First-principles data

substitutional H on an O site (H_O) in low-density amorphous InGaZnO<sub>4</sub> (4.75 g/cm³), charge +1, with H bonded to Ga at 1.71 Å, In at 2.06 Å, and 2.65 Å from the nearest O | r²SCAN (remark: a learned potential made the glass; this method's wavenumbers just missed their lab check) | highest harmonic wavenumber of H: 1357 cm⁻¹ | QTAIM charge of H: -0.48 e